Calculations on Ga₂SiSe (space group I4̄2d) ((100)-plane biaxial strain: -1%) with DFT-HSE06 yield a calculated bandgap energy of 1.74 eV.
With GW (G0W0 from HSE06), we obtain for ordered Ga₀.₇₅Al₀.₂₅P₀.₅Sb₀.₅ (space group Cmm2) (ε_[001] = +3%, uniaxial) a calculated bandgap energy of 1.03 eV.